Calculated properties

Formula  Symmetry  System  Method  Result
SnGe2Si5  Pmm2  -3.6% biaxial strain in the (100) plane, other dimensions held  r2SCAN meta-GGA  frequency of the lowest Γ-point optical mode (negative values denote imaginary frequencies) 67.56 cm-1
tetragonal Zn4Co3Rh  P4/mmm  -  DFT (PBEsol)  frequency of the lowest Γ-point optical mode (negative values denote imaginary frequencies) 26.06 cm-1
orthorhombic Lu2S2Te  Immm  -  DFT (PBEsol)  frequency of the lowest Γ-point optical mode (negative values denote imaginary frequencies) 34.73 cm-1; one-third of the trace of the high-frequency dielectric tensor 7.848; polarization-averaged long-wavelength refractive index 2.801
Hf3BN2  Immm  -1.5% biaxial strain in the (001) plane  CHGNet 0.3.0 (machine-learned potential)  frequency of the lowest Γ-point optical mode (negative values denote imaginary frequencies) 93.93 cm-1